Calculations on H₃PO₄-assisted hydrolysis of the Si-O bond in Si(OH)₃-OB(OH)₂ (a borosilicate glass cluster model) in aqueous solution (explicit solvation by 3 further H2O, 1 mol dm⁻³ etchant, by an associative mechanism) with ωB97M-V/SMD//B3LYP-D4 (remark: this method missed its lab check) yield an electronic energy ΔE of the product complex referenced to the free reactants of -38.4 kJ/mol.

Calculations on Si-H scission by H₂F₃⁻ (aq., Si(OSiH₃)₃-H cluster for native Si oxide) (explicit solvation by 3 further H2O, 1 mol dm⁻³ etchant, by an associative mechanism) with ωB97M-V/SMD//B3LYP-D4 (remark: this method missed its lab check) yield an electronic energy ΔE of the product complex referenced to the free reactants of -138.0 kJ/mol.

Calculations on the aqueous cleavage of the Si-H bond of Si(SiH3)(CH3)(OH)-H (a cluster model of silicon with carbon) by F⁻ (explicit solvation by 3 further H2O, 1 mol dm⁻³ etchant, by an associative mechanism) with ωB97M-V/SMD//B3LYP-D4 (remark: this method missed its lab check) yield an electronic energy ΔE of the product complex referenced to the free reactants of -83.8 kJ/mol.

With ωB97M-V/SMD//B3LYP-D4, we obtain for the aqueous cleavage of the Si-N bond of Si(OH)3-NH2 (a cluster model of silicon nitride) by acid hydrolysis with H3O⁺ (6 further explicit waters, etchant at 1 mol/L, associative path) (remark: this method missed its lab check) an electronic energy ΔE of the product complex referenced to the free reactants of -154.9 kJ/mol.

Calculations on HCl attack on a MoO₂(OH)-OMoO₂OH cluster representing MoO₃ with Mo–O bond rupture in aqueous medium (pathway with the new ligand coordinating to the metal first, 3 additional explicit waters, preformed etchant complex at 1 mol/L) with ωB97M-V/SMD//B3LYP-D4 (remark: this method missed its lab check; includes the metal's uptake of water; the metal may hold too few waters; forms with a further bridge, which can be much lower, were left out) yield an electronic energy ΔE of the product complex referenced to the free reactants of -49.3 kJ/mol.

With ωB97M-V/SMD//B3LYP-D4, we obtain for the SiH(GeH₃)₂-SiH₃/OH⁻ etch reaction (SiGe cluster model, Si-Si bond breaking, aqueous) (explicit solvation by 3 further H2O, 1 mol dm⁻³ etchant, by an associative mechanism) (remark: this method missed its lab check) an electronic energy ΔE of the product complex referenced to the free reactants of -120.5 kJ/mol.